## MoPdPt [Pnma]
r²SCAN results
states at the Fermi level: 0.65 per eV per atom

## Y4Au3Ga [Pmm2]
r²SCAN results
states at the Fermi level: 0.69 per eV per atom

## Sr2ScCrAsO3 [P4/nmm]
r²SCAN results
states at the Fermi level: 0.23 per eV per atom

## Sc2Zr3TaN6 [C2/m]
r²SCAN results
states at the Fermi level: 0.26 per eV per atom

## PdAlIrO6 [P-31c]
r²SCAN results
states at the Fermi level: 0.32 per eV per atom

## Ir2In9 [P21/c]
r²SCAN results
states at the Fermi level: 0.26 per eV per atom

## La5Ru2 [C2/c]
r²SCAN results
states at the Fermi level: 0.95 per eV per atom

## CoPt2 [Cm]
r²SCAN results
states at the Fermi level: 0.74 per eV per atom

## HfPdAuIn [F-43m]
r²SCAN results
states at the Fermi level: 0.39 per eV per atom

## VCu3Au4 [Pmma]
r²SCAN results
states at the Fermi level: 0.33 per eV per atom

## Sr2Fe2Si2C [C2/m]
r²SCAN results
states at the Fermi level: 0.52 per eV per atom

## CrPaSb2O8 [Cmmm]
r²SCAN+U results
states at the Fermi level: 0.089 per eV per atom

## TiFeSb [Pnma]
r²SCAN results
states at the Fermi level: 0.38 per eV per atom

## Co2FeRhSe6 [R3]
r²SCAN results
states at the Fermi level: 0.25 per eV per atom

## Y4SbS2 [Cmcm]
r²SCAN results
states at the Fermi level: 0.32 per eV per atom

## Mg4NiBi [Immm]
r²SCAN results
states at the Fermi level: 0.41 per eV per atom

## Ca3Ru4Ge4 [I-43m]
r²SCAN results
states at the Fermi level: 0.35 per eV per atom

## WNi3Pt12 [P4/mmm]
r²SCAN results
states at the Fermi level: 1.00 per eV per atom

## AgAu6Sn [Amm2]
r²SCAN results
states at the Fermi level: 0.31 per eV per atom

## Ti3Mn2Pd [P4/mmm]
r²SCAN results
states at the Fermi level: 0.25 per eV per atom

## Cr2IrN [R3m]
r²SCAN results
states at the Fermi level: 0.45 per eV per atom

## WPt5 [P-62m]
r²SCAN results
states at the Fermi level: 1.03 per eV per atom

## PdAu4Zn5 [P4/mmm]
r²SCAN results
states at the Fermi level: 0.26 per eV per atom

## Ti4SnSe8 [R-3m]
r²SCAN results
states at the Fermi level: 0.49 per eV per atom